formula  case  method  remark  shortest bond length between an Ni atom of the adsorbate and an Ir atom of the surface [Å]  shortest bond length between an C atom of the adsorbate and an Ir atom of the surface [Å]  largest change in d(Ni–C) from the free to the adsorbed molecule [Å]  largest-magnitude change in C-C bond length on adsorption (signed) [Å]  largest change in d(C–H) from the free to the adsorbed molecule [Å]
NiCp2 adsorbed on bare Ir(111)  0.98 intact molecules per nm²  r2SCAN+rVV10  partly dissociated, with a bond stretched by over 18%  2.46  2.17  1.867  0.053  0.043